| Compound | Space group | Case | Functional | Remark | Result |
|---|---|---|---|---|---|
| Rh2Ir | I41/amd | - | r2SCAN | - | volumetric mass density 15.88 g/cm^3; energy above the lowest-energy combination of other phases 11 meV/atom; cohesive energy 6.02 eV per atom; total density of states (TDOS) at E_F 1.06 per eV per atom |
| K2AgVSe4 | #70 | - | the Bethe-Salpeter equation (on r2SCAN's bands) | - | S_1 exciton binding energy (BSE) 0.401 eV; E(first bright exciton) − E(S_1) 28 meV; splitting between the lowest singlet and the first non-dark singlet 28 meV; total oscillator strength of the lowest bright exciton 0.66 per nm³; polarization-maximized oscillator strength of the lowest bright excitonic transition 2.0 per nm³; E(S_1) − E(T_1) 126.0 meV |
| Fe2Pt2O7 | #14 | - | PBEsol+DMFT at 600 K with no U on the anions | - | optical absorption edge of the insulator at α = 5 μm⁻¹ from dynamical mean-field theory 1.3 eV; optical absorption coefficient α at λ = 633 nm (DMFT) 15.9 per μm; R(633 nm) from DMFT 30 %; PM-state gap in the DMFT optical-response calculation 0.7 eV; DMFT-calculated solar absorptivity at a film thickness of 200 nm 73 % |
| InSb3O6 (100) surface | #61 | - | r2SCAN+rVV10 | - | surface energy 0.45 J m-2 |
| CaInSe2 | Fd-3m | - | r2SCAN+rVV10 | the magnetic order is undecided | highest magnetic moment on any atom 0.16 μB; net magnetization 0.06 T; unsigned degree of spin polarisation at E_F 6 %; energy gain of the FM state over the most stable alternative spin configuration 2 meV per magnetic atom |
| Ac2Zr2TaNbO12 | P2 | - | PBE0 | - | static relative permittivity 21.8 |
| SmBiTe | P4/nmm | - | r2SCAN | - | E_f -1.26 eV per atom |
| Ni3Hf7S14 | #147 | temperature: 300, bands: hse06, doping: 20 | Boltzmann transport with scattering in proportion to the density of states (r2SCAN's bands fitted to HSE06's, with spin-orbit coupling) | - | S (n-type, 10²⁰ cm⁻³, 300 K, τ ∝ 1/DOS) -83 μV/K; thermoelectric power for 10²⁰ holes/cm³ at 300 K in the DOS scattering model 134 μV/K |